δ-AuSn (P6_3/mmc), (10-11) facet / RPBE / workfunction 4.29 eV
orthorhombic Th5AsS4 (Immm), (0 1 0) facet / DFT-r2SCAN / workfunction 2.34 eV
CrB-type HfAl (Cmcm), (0 4 1) facet / DFT-r2SCAN / workfunction 4.42 eV
orthorhombic MnCoSi, (2 1 0) facet / DFT-r2SCAN / workfunction 4.73 eV